anatase-type TiO$_2$ containing 2 oxygen vacancies and 4 Ti-site Al for every 8 formula units, most stable of the configurations tested, unstressed, P1 space group by PBEsol (remark: not checked against measurements; the anatase cell is probably only metastable; the anatase cell is partly reconstructed) => calculated E$_g$ 3.22 eV
polar orthorhombic (Pca21) ZrO2 with Te on 3.12% of the cation sites, stress-free, one quasi-random Zr31TeO64 cell by HSE06 (remark: not checked against measurements) => calculated E$_g$ (counting any defect levels) 4.49 eV
wurtzite AlN with Mg on 12.5% of the cation sites and Hf on 12.5% of the cation sites, with the dopants filling adjacent basal planes in turn, stress-free, Al36Mg6Hf6N48 cell by HSE06 (remark: this method missed its lab check) => calculated E$_g$ (counting any defect levels) 3.43 eV
rutile-structured TiO$_2$ with Al-for-Ti and F-for-O substitutions (1 and 1, respectively, per 8-f.u. supercell), coherent epitaxial (101) film on MoO$_2$, most stable of the arrangements tested, P1 structure by r2SCAN+rVV10 (remark: not checked against measurements; for one orientation of the dopants) => calculated E$_g$ 2.61 eV
polar Pca2₁ ZrO$_2$ containing Ni on 3.12% of cation sites together with compensating O-site vacancies on 1.56% of O sites, zero stress, single Zr$_{31}$NiO$_{63}$ SQS cell, homogeneous polarization switching with polar and spacer layers interchanged by HSE06 on r2SCAN+rVV10 geometries => calculated E$_g$ (at the transition state) 4.72 eV
polar Pca2₁ Hf$_{0.5}$Zr$_{0.5}$O$_2$ containing Al on 6.25% of cation sites together with compensating O-site vacancies on 1.56% of O sites, (001) film, equibiaxial strain -3%, one SQS realization (Hf$_{15}$Zr$_{15}$Al$_2$O$_{63}$), lowest unconstrained path found for polarization switching in 32 f.u. by HSE06 on r2SCAN+rVV10 geometries => calculated E$_g$ (at the transition state) 5.17 eV
layered hexagonal (held flat) GaN with O on 12.5% of anion sites and compensating vacancies on 4.17% of cation sites, unstrained Ga$_{46}$N$_{42}$O$_6$ supercell by HSE06 on r2SCAN+rVV10 geometries (remark: this method missed its lab check) => calculated E$_g$ (counting any defect levels) 2.74 eV
(011)-oriented head-to-tail 90° domain wall in the Pca21 phase of ZrO$_2$, a twin that exchanges b and c, by the operation (a,c,b) by HSE06 on r2SCAN+rVV10 geometries (remark: not checked against measurements) => calculated E$_g$ (of a single domain, on the supercell's k-mesh) 5.53 eV, calculated E$_g$ (with the walls, on the supercell's k-mesh) 5.46 eV, E$_{VBM}$ − E$_{VBM}$(single domain) 0.06 eV, conduction band minimum relative to that of a single domain -0.01 eV, size of the potential step across the wall 0.21 eV
tetragonal (P42/nmc) HfO2 with La on 12.5% of the cation sites, Ge on 6.25% of the cation sites and compensating vacancies on 3.12% of the O sites, stress-free, one quasi-random Hf26La4Ge2O62 cell by HSE06 on r2SCAN+rVV10 geometries (remark: not checked against measurements; the tetragonal cell is distorted, and is tetragonal only on average) => calculated E$_g$ (counting any defect levels) 5.70 eV
vacancy-compensated Ni-doped Hf$_{0.5}$Zr$_{0.5}$O$_2$ (monoclinic, P21/c) with 6.25% Ni on cation sites and 3.12% vacancies on O sites, zero external stress, random alloy modelled by one Hf$_{15}$Zr$_{15}$Ni$_2$O$_{62}$ SQS by HSE06 (remark: not checked against measurements) => calculated E$_g$ (counting any defect levels) 4.48 eV
HfO$_2$ (Pca2₁) doped with Ti at 12.5% of the cation sublattice, (001)-oriented film at -2% biaxial strain, single Hf$_{28}$Ti$_4$O$_{64}$ special quasirandom structure by PBEsol (remark: not checked against measurements) => calculated E$_g$ (counting any defect levels) 2.95 eV
charge-compensated Er-doped tetragonal HfO$_2$ (P42/nmc) with Er on 6.25% of cation sites and vacancies on 1.56% of O sites, film constrained in plane to the (001) net of the polar phase, biaxially strained by 0%, own lowest-energy orientation, alloy modeled by one Hf$_{30}$Er$_2$O$_{63}$ SQS by r2SCAN+rVV10 (remark: not checked against measurements; the tetragonal cell is distorted, and is tetragonal only on average; 4f levels left out) => calculated E$_g$ (counting any defect levels) 4.96 eV
scandium-doped GaN, hexagonal BN-like polymorph with planarity enforced, 16.7% cation-site doping, ε$_{xx}$ = ε$_{yy}$ = 0% referred to the wurtzite phase's (0001) plane, one SQS realization, Ga$_{40}$Sc$_8$N$_{48}$ by HSE06 on r2SCAN+rVV10 geometries (remark: this method missed its lab check) => calculated E$_g$ (counting any defect levels) 3.23 eV
SrTiO$_3$–BaZrO$_3$ perovskite superlattice with (110) orientation, 2 + 2 cation layers per period, relaxed at zero stress, P2 by DD-PBE0 on r2SCAN+rVV10 geometries (remark: not checked against measurements; its symmetry isn't settled) => calculated E$_g$ 4.15 eV
rock salt Al0.83Sc0.17N with Lu on 2.08% of the cation sites, stress-free, one quasi-random Al39Sc8LuN48 cell by PBEsol (remark: the same calculation in HSE06 missed its lab check) => calculated E$_g$ (counting any defect levels) 1.76 eV
(Zn, Zr)-codoped w-GaN with Zn on 4.17% and Zr on 4.17% of cation sites, unstressed, one Ga$_{44}$Zn$_2$Zr$_2$N$_{48}$ SQS, uniform polarity inversion across the flat-layer hexagonal state by HSE06 on r2SCAN+rVV10 geometries => calculated E$_g$ (at the transition state) 2.65 eV
NaCl-type Al$_{0.75}$Sc$_{0.25}$N with Ti on 18.8% of cation sites, compensated by 6.25% cation-site vacancies, zero external stress, random alloy modelled by one Al$_{24}$Sc$_{12}$Ti$_9$N$_{48}$ SQS by HSE06 on r2SCAN+rVV10 geometries (remark: this method missed its lab check) => calculated E$_g$ (counting any defect levels) 1.82 eV
polar Pca2₁ Hf$_{0.5}$Zr$_{0.5}$O$_2$ containing Mg on 3.12% of cation sites together with compensating O-site vacancies on 1.56% of O sites, (001)-oriented film at +2% biaxial strain, single Zr$_{16}$Hf$_{15}$MgO$_{63}$ special quasirandom structure by HSE06 on r2SCAN+rVV10 geometries (remark: not checked against measurements) => calculated E$_g$ (counting any defect levels) 5.21 eV
tetragonal (P42/nmc) Hf0.5Zr0.5O2 with Al on 6.25% of the cation sites, compensating vacancies on 1.56% of the O sites and uncompensated vacancies on 1.56% of the O sites, stress-free, one quasi-random Hf15Zr15Al2O62 cell by LDA (remark: not checked against measurements) => calculated E$_g$ (counting any defect levels) 1.04 eV
HfO$_2$ (Pca2₁) doped with Ti at 25% of the cation sublattice, zero stress, single Hf$_{24}$Ti$_8$O$_{64}$ SQS cell, homogeneous polarization switching with polar and spacer layers interchanged by HSE06 on r2SCAN+rVV10 geometries => calculated E$_g$ (at the transition state) 4.66 eV
(001)-oriented anatase TiO$_2$/HfO$_2$ superlattice, 2/2 cation-plane stacking, zero stress, P21/m symmetry by r2SCAN+rVV10 (remark: not checked against measurements) => calculated E$_g$ 2.91 eV
Ge-doped monoclinic Hf$_{0.5}$Zr$_{0.5}$O$_2$ (P21/c) with 6.25% of cation sites substituted, film constrained in plane to the (111) net of the polar phase, biaxially strained by +2%, own lowest-energy orientation, alloy modeled by one Hf$_{15}$Zr$_{15}$Ge$_2$O$_{64}$ SQS by HSE06 on r2SCAN+rVV10 geometries (remark: not checked against measurements) => calculated E$_g$ (counting any defect levels) 5.25 eV
(Zn, V)-codoped w-AlN with Zn on 8.33% and V on 4.17% of cation sites, zero external stress, single Al$_{42}$Zn$_4$V$_2$N$_{48}$ SQS cell, lowest-lying free (unconstrained) switching path found, 48-f.u. cell by HSE06 on r2SCAN+rVV10 geometries => calculated E$_g$ (at the transition state) 2.40 eV
polar Pca2₁ ZrO$_2$ containing Sr on 3.12% of cation sites together with compensating O-site vacancies on 1.56% of O sites, (111) film, equibiaxial strain -1%, one SQS realization (Zr$_{31}$SrO$_{63}$), lowest unconstrained path found for polarization switching in 32 f.u. by HSE06 on r2SCAN+rVV10 geometries => calculated E$_g$ (at the transition state) 5.30 eV
B-doped α-PbO$_2$-type TiO$_2$ (2 B_Ti + 1 V_O per 16 f.u.), most stable of the configurations tested, unstressed, P1 space group by HSE06 on r2SCAN+rVV10 geometries (remark: not checked against measurements; the α-PbO2-type cell's phonons weren't tested) => calculated E$_g$ 4.23 eV
rutile TiO2 with 1 In for Ti and 1 P for Ti in 8 formula units, lowest arrangement found, stress-free, space group Cm by HSE06 on r2SCAN+rVV10 geometries (remark: not checked against measurements) => calculated E$_g$ 3.72 eV
wurtzite AlN containing 16.7 at.% iron relative to total cations, zero external stress, random alloy modelled by one Al$_{40}$Fe$_8$N$_{48}$ SQS by HSE06 (remark: this method missed its lab check; an electronic state is unsure) => calculated E$_g$ (counting any defect levels) 2.53 eV
(Ca, Ta)-codoped w-GaN with Ca on 25% and Ta on 12.5% of cation sites, zero external stress, random alloy modelled by one Ga$_{30}$Ca$_{12}$Ta$_6$N$_{48}$ SQS by r2SCAN (remark: the same calculation in HSE06 missed its lab check) => calculated E$_g$ (counting any defect levels) 1.52 eV
polar orthorhombic (Pca21) HfO2, (101) film at -2% biaxial strain, uniform polarization reversal with the polar and spacer layers swapping roles by HSE06 on r2SCAN+rVV10 geometries => calculated E$_g$ (at the transition state) 6.39 eV
polar Pca2₁ ZrO$_2$ containing Y on 6.25% of cation sites together with compensating O-site vacancies on 1.56% of O sites, film constrained in plane to the (111) net of the polar phase, biaxially strained by -1%, own lowest-energy orientation, alloy modeled by one Zr$_{30}$Y$_2$O$_{63}$ SQS by r2SCAN (remark: not checked against measurements) => calculated E$_g$ (counting any defect levels) 3.78 eV
ZrO$_2$:La,Nb (6.25 and 6.25 cat%, respectively) in the monoclinic P21/c phase, zero external stress, random alloy modelled by one Zr$_{28}$La$_2$Nb$_2$O$_{64}$ SQS by HSE06 (remark: not checked against measurements) => calculated E$_g$ (counting any defect levels) 4.67 eV
polar orthorhombic (Pca21) HfO2 with Ce on 6.25% of the cation sites, (001) film at +3% biaxial strain, one quasi-random Hf30Ce2O64 cell by PBEsol (remark: not checked against measurements) => calculated E$_g$ (counting any defect levels) 1.96 eV